Lu2SbI2 (P-3m1) by r2SCAN+rVV10 → magnetic moment 0.00 μB per atom
Ac2ZnO4 (I4/mmm) by r2SCAN meta-GGA → density-of-states mass of the electrons 0.51 mₑ, electron mass in the lightest direction 0.44 mₑ, electron mass in the heaviest direction 0.72 mₑ, electrons' distance to the next band at their edge 1.51 eV, density-of-states mass of the holes 2.10 mₑ, hole mass in the lightest direction 0.48 mₑ
SrMgTl2 (Fm-3m) by DFT (PBEsol) → calculated band gap 0.00 eV
La3Ni3Sb4 (I-43d) by a learned potential, Reuss's bound at 300 K, on a structure that the potential relaxed and DFT didn't → Reuss bulk modulus at 300 K by a learned potential 79.7 GPa
Mg3SbN (Pm-3m) by HSE06 hybrid DFT → magnetic moment 0.00 μB per atom
Pd5InSb (P4/mmm), wavelength: 633, thickness: 10 by DFT (PBE) → chroma C* 7, share of sunlight that a flat surface absorbs 34 %, transmittance of daylight through a film 10 nm thick 26 %, width of the hyperbolic range of photon energy 0.00 eV, contrast of the reflectance between polarisations at 633 nm 1 points
Cs2SnP2O7 (P4bm) by HSE06 hybrid DFT → calculated band gap 4.68 eV
2H-MoSe2 (P63/mmc) by r2SCAN+D4 → calculated band gap 1.00 eV; vs observed: band gap 1.09 eV (indirect, bulk)
LiMg2AlO4 (Cmmm) by HSE06 hybrid DFT → calculated least direct gap 7.32 eV
Ga4GeSiS4 (R3m) by r2SCAN+D4 → density 3.88 g/cm³
CdGa2HfN4 (R3m) by r2SCAN+rVV10 → magnetic moment 0.00 μB per atom
NiAs-type IrSn by r2SCAN meta-GGA → formation energy -0.25 eV per atom
NiAs-type PtBi by isotropic Eliashberg theory in PBEsol → superconducting temperature by isotropic Eliashberg theory 0.5 K; vs observed: superconducting temperature 1.21 K (B8_1)
Cs2SnICl3 (Aem2) by DD-r2SCANH with spin-orbit coupling → calculated band gap 2.84 eV
Ba4SnS5 (I4/mmm) by HSE06 hybrid DFT → calculated least direct gap 1.49 eV, density 4.38 g/cm³, energy above competing phases 66 meV/atom
α-cristobalite AlPO4 by r2SCAN meta-GGA (remark: without LO-TO splitting) → highest zone-center phonon 1226 cm⁻¹